Calculated properties

AlB2N3 (space group No. 44), at a pressure of 2 GPa by HSE06 hybrid DFT -> computed band gap Eg 4.48 eV
Mg3Ir2RhIn3 (space group P-62m) by DFT (PBEsol) -> density of states within about 0.2 eV of the Fermi energy 0.464 states/eV per atom, Hill shear modulus 45.87 GPa, polycrystalline Young's modulus (Hill) 122.1 GPa, second-order elastic constant C11 203.6 GPa, second-order elastic constant C12 99.79 GPa, second-order elastic constant C13 79.00 GPa
Au2Ta (space group No. 139) by HISS (remark: without LO-TO splitting) -> highest optical phonon frequency at Γ 153 cm⁻¹
ordered Hg0.25Mg0.75S0.75Se0.25 (space group No. 160) by r2SCAN meta-GGA -> hole effective mass (harmonic mean over directions) 0.473 m_e